Task: estimate the TASK on r2SCAN geometries result for Bi-substituted SiGe (F-43m, 3.12% Bi occupancy on the Si site, 7.3×10²⁰ cm⁻³) (ordered alloy, neutral dopants in a periodic supercell, undoped r2SCAN lattice parameters, without SOC) (remark: not checked against measurements; the band is ill-defined at some k-points).
Answer: unfolded spectral weight at the Fermi level 57 %, Bi-projected weight of the band at E$_{F}$ 8.6 % and percentage contribution of the replaced atom to the undoped band at the Fermi level 1.5 %

Q: What does r2SCAN meta-GGA give for hexagonal GaN (P63mc) with Mg substituting for 6.25% of the Ga atoms (2.7×10²¹ cm⁻³) (periodic neutral impurities, r2SCAN lattice of the undoped host, spin-orbit coupling neglected) (remark: not checked against measurements)?
A: The unfolded spectral weight at the Fermi level is 68 %, the Mg-projected weight of the band at E$_{F}$ is 1.9 % and the percentage contribution of the replaced atom to the undoped band at the Fermi level is 1.5 %.

Task: estimate the TASK on r2SCAN geometries result for SiGe:Tl (F-43m, [Tl] = 1.5×10²¹ cm⁻³, 6.25% of the Si sublattice) (ordered alloy, neutral dopants in a periodic supercell, undoped r2SCAN lattice parameters, without SOC) (remark: not checked against measurements).
Answer: unfolded spectral weight at the Fermi level 62 %, Tl-projected weight of the band at E$_{F}$ 11 % and percentage contribution of the replaced atom to the undoped band at the Fermi level 2.5 %

Task: estimate the r2SCAN meta-GGA result for hexagonal SiC (4H, P6₃mc) containing 3.8×10²⁰ As atoms/cm³ in place of 0.781% of the C atoms (charge-neutral periodic doping, hexagonal site bonded to 4 silicon atoms, cell fixed to the undoped r2SCAN lattice, dopant site symmetry 3m, no spin-orbit interaction) (remark: not checked against measurements; another form is close in energy, and other methods may prefer it).
Answer: unfolded spectral weight at the Fermi level 69 %, As-projected weight of the band at E$_{F}$ 1.8 % and percentage contribution of the replaced atom to the undoped band at the Fermi level 0.1 %

Task: estimate the TASK on r2SCAN geometries result for tetragonal SnO$_{2}$ (P42/mnm) with 3.12% of the O atoms replaced by H (1.7×10²¹ cm⁻³) (periodic neutral impurities, r2SCAN lattice of the undoped host, spin-orbit coupling neglected) (remark: not checked against measurements).
Answer: unfolded spectral weight at the Fermi level 65 %, H-projected weight of the band at E$_{F}$ 0.8 % and percentage contribution of the replaced atom to the undoped band at the Fermi level 1.5 %

Q: What does LAK on r2SCAN geometries give for Te-substituted 3C-SiC (F-43m, 1.56% of the C sublattice, dopant concentration 7.6×10²⁰ cm⁻³) (periodic neutral impurities, r2SCAN lattice of the undoped host, spin-orbit coupling neglected) (remark: not checked against measurements)?
A: The unfolded spectral weight at the Fermi level is 64 %, the Te-projected weight of the band at E$_{F}$ is 4.3 % and the percentage contribution of the replaced atom to the undoped band at the Fermi level is 0.4 %.

Q: What does TASK on r2SCAN geometries give for ZnO (P63mc) with Nb on 2.78% of the Zn sites (1.2×10²¹ cm⁻³) (periodic array of neutral dopants, at the undoped r2SCAN lattice, site symmetry m, no spin-orbit coupling) (remark: not checked against measurements; another form is close in energy, and other methods may prefer it)?
A: The unfolded spectral weight at the Fermi level is 82 %, the Nb-projected weight of the band at E$_{F}$ is 10 % and the percentage contribution of the replaced atom to the undoped band at the Fermi level is 1.2 %.

Q: What does TASK on r2SCAN geometries give for SiGe (F-43m) with Bi on 3.12% of the Ge sites (7.3×10²⁰ cm⁻³) (ordered alloy, periodic array of neutral dopants, at the undoped r2SCAN lattice, no spin-orbit coupling) (remark: not checked against measurements)?
A: The unfolded spectral weight at the Fermi level is 64 %, the Bi-projected weight of the band at E$_{F}$ is 8.9 % and the percentage contribution of the replaced atom to the undoped band at the Fermi level is 1.6 %.

Task: estimate the TASK on r2SCAN geometries result for the 3C polytype of SiC (F-43m) with bismuth substituting for 6.25% of the carbon at a dopant density of 3.0×10²¹ cm⁻³ (periodic neutral impurities, r2SCAN lattice of the undoped host, spin-orbit coupling neglected) (remark: not checked against measurements).
Answer: unfolded spectral weight at the Fermi level 61 %, Bi-projected weight of the band at E$_{F}$ 9.7 % and percentage contribution of the replaced atom to the undoped band at the Fermi level 1.6 %

Task: estimate the r2SCAN meta-GGA result for SnO2 (P42/mnm) with As on 4.17% of the Sn sites (1.1×10²¹ cm⁻³) (periodic array of neutral dopants, at the undoped r2SCAN lattice, no spin-orbit coupling) (remark: not checked against measurements).
Answer: unfolded spectral weight at the Fermi level 67 %, As-projected weight of the band at E$_{F}$ 14 % and percentage contribution of the replaced atom to the undoped band at the Fermi level 2.2 %

Task: estimate the LAK on r2SCAN geometries result for hexagonal SiC (4H, P6₃mc) with 1.0×10²¹ In atoms/cm³ occupying 2.08% of the Si positions (charge-neutral periodic doping, hexagonal site bonded to 4 carbon atoms, cell fixed to the undoped r2SCAN lattice, dopant site symmetry 3m, no spin-orbit interaction) (remark: not checked against measurements; another form is close in energy, and other methods may prefer it).
Answer: unfolded spectral weight at the Fermi level 60 %, In-projected weight of the band at E$_{F}$ 8.6 % and percentage contribution of the replaced atom to the undoped band at the Fermi level 0.6 %

Task: estimate the LAK on r2SCAN geometries result for Si$_{3}$Ge (P-4m2) with a substitutional In concentration of 3.8×10²⁰/cm³ (1.04% of Si lattice sites) (ordered alloy, periodic array of neutral dopants, site beside 2 Si and 2 Ge, at the undoped r2SCAN lattice, site symmetry mm2, no spin-orbit coupling) (remark: not checked against measurements; another form is close in energy, and other methods may prefer it).
Answer: unfolded spectral weight at the Fermi level 67 %, In-projected weight of the band at E$_{F}$ 8.7 % and percentage contribution of the replaced atom to the undoped band at the Fermi level 0.7 %

Task: estimate the TASK on r2SCAN geometries result for SiGe (F-43m) with Tl on 6.25% of the Ge sites (1.5×10²¹ cm⁻³) (ordered alloy, periodic array of neutral dopants, at the undoped r2SCAN lattice, no spin-orbit coupling) (remark: not checked against measurements).
Answer: unfolded spectral weight at the Fermi level 66 %, Tl-projected weight of the band at E$_{F}$ 12 % and percentage contribution of the replaced atom to the undoped band at the Fermi level 3.8 %

Task: estimate the LAK on r2SCAN geometries result for 3C-SiC (F-43m) with Ga on 0.926% of the Si sites (4.5×10²⁰ cm⁻³) (periodic array of neutral dopants, at the undoped r2SCAN lattice, no spin-orbit coupling) (remark: not checked against measurements).
Answer: unfolded spectral weight at the Fermi level 69 %, Ga-projected weight of the band at E$_{F}$ 4.3 % and percentage contribution of the replaced atom to the undoped band at the Fermi level 0.3 %

Q: What does TASK on r2SCAN geometries give for Br-doped β-Ga$_{2}$O$_{3}$ (C2/m, 5.56% of O sites substituted, 3.2×10²¹ cm⁻³) (periodic array of neutral dopants, site beside 3 Ga (1 of them tetrahedral), at the undoped r2SCAN lattice, no spin-orbit coupling) (remark: not checked against measurements; forms that distort the whole host were lower)?
A: The unfolded spectral weight at the Fermi level is 70 %, the Br-projected weight of the band at E$_{F}$ is 1.9 % and the percentage contribution of the replaced atom to the undoped band at the Fermi level is 3.0 %.

Task: estimate the LAK on r2SCAN geometries result for SiGe:Bi (F-43m, [Bi] = 1.5×10²¹ cm⁻³, 6.25% of the Si sublattice) (ordered alloy, neutral dopants in a periodic supercell, undoped r2SCAN lattice parameters, without SOC) (remark: not checked against measurements).
Answer: unfolded spectral weight at the Fermi level 70 %, Bi-projected weight of the band at E$_{F}$ 11 % and percentage contribution of the replaced atom to the undoped band at the Fermi level 3.0 %

Q: What does r2SCAN meta-GGA give for 4H-SiC (P63mc) with B on 2.08% of the C sites (1.0×10²¹ cm⁻³) (periodic array of neutral dopants, site beside 4 Si (quasi-cubic), at the undoped r2SCAN lattice, site symmetry 3m, no spin-orbit coupling) (remark: not checked against measurements; another form is close in energy, and other methods may prefer it)?
A: The unfolded spectral weight at the Fermi level is 61 %, the B-projected weight of the band at E$_{F}$ is 14 % and the percentage contribution of the replaced atom to the undoped band at the Fermi level is 1.5 %.

Q: What does HSE06 on r2SCAN geometries give for SiGe:In (F-43m, [In] = 1.5×10²¹ cm⁻³, 6.25% of the Si sublattice) (ordered alloy, neutral dopants in a periodic supercell, undoped r2SCAN lattice parameters, without SOC) (remark: not checked against measurements)?
A: The unfolded spectral weight at the Fermi level is 68 %, the In-projected weight of the band at E$_{F}$ is 9.5 % and the percentage contribution of the replaced atom to the undoped band at the Fermi level is 2.5 %.